1. Y2PdCu3Ga4 (P-4m2): DFT-r2SCAN cell volume per atom 17 Å^3/atom